Calculated properties

SnS-type SnGeSeTe monolayer with Ge and Se on top and Sn and Te on the bottom, uniform polarization switching, lattice not relaxed, at the highest-energy point of the path by r2SCAN+rVV10 (remark: not checked against measurements) => Sn–Se separation, Sn with coordination 5 2.64 Å, d_min(Sn–Te) for Sn with CN = 5 3.12 Å, longest Sn-Te distance for 5-coordinate Sn 3.21 Å, Ge–Te separation, Ge with coordination 5 2.70 Å, d_min(Ge–Se) for Ge with CN = 5 2.81 Å, longest Ge-Se distance for 5-coordinate Ge 3.57 Å